{"formula": "Cs2AgBiCl6 double perovskite", "case": "under biaxial strain of -2.25% in the (001) plane", "xc": "DFT-PBEsol", "electron effective mass [mₑ]": 0.37}
{"formula": "Ba3Mg4Zn2Sb6", "sg": "P31m, no. 157", "case": "[11-20] axis strained uniaxially by -2.4%", "xc": "DFT-r2SCAN", "electron effective mass [mₑ]": 0.32}
{"formula": "Na2HgSnSe4", "sg": "I-42m, no. 121", "xc": "DFT-PBEsol", "electron effective mass [mₑ]": 0.18}
{"formula": "C12H12N2Po2", "sg": "P-1", "xc": "r2SCAN+D3(BJ)", "remark": "doubtful: the cell isn't fully relaxed", "electron effective mass [mₑ]": 0.62}
{"formula": "K2SI3Br3", "sg": "Fmm2", "xc": "DFT (LDA)", "remark": "doubtful: the gap is so narrow that the bands may be inverted", "electron effective mass [mₑ]": 0.17}
{"formula": "PbBr2", "sg": "R-3m, no. 166", "xc": "rev-vdW-DF2", "electron effective mass [mₑ]": 0.41}
{"formula": "SnH3BrClF", "sg": "Pnma", "xc": "HISS", "electron effective mass [mₑ]": 1.92}
{"formula": "Ga2TeSe2", "sg": "P1, no. 1", "xc": "DFT-PBEsol", "electron effective mass [mₑ]": 0.13}
{"formula": "KScS2", "sg": "P63/mmc, no. 194", "xc": "r2SCAN+D3(BJ)+SOC", "electron effective mass [mₑ]": 0.71}
{"formula": "W3SSe5", "sg": "Cm, no. 8", "xc": "r2SCAN+D3(BJ)", "remark": "doubtful", "electron effective mass [mₑ]": 0.53}
{"formula": "CdHgZn2Te4", "sg": "Aem2, no. 39", "case": "Cm atomic arrangement with 62% mixed pairs", "xc": "DFT-r2SCAN", "electron effective mass [mₑ]": 0.07}
{"formula": "InTaO4", "sg": "Cmcm", "case": "-2.4% biaxial strain in the (001) plane, other dimensions held", "xc": "optB88-vdW", "electron effective mass [mₑ]": 0.59}
{"formula": "Cd5OSe4", "sg": "I-4m2, no. 119", "xc": "DFT (LDA)", "electron effective mass [mₑ]": 0.04}
{"formula": "O1-NiO2", "case": "under uniaxial strain of +3% in the [0001] direction, other dimensions fixed", "xc": "LAK", "electron effective mass [mₑ]": 0.92}
{"formula": "HfSn5N8", "sg": "R-3m, no. 166", "xc": "WC", "electron effective mass [mₑ]": 0.11}
{"formula": "ferroelectric orthorhombic HfO2", "xc": "DFT-PBEsol", "electron effective mass [mₑ]": 1.91}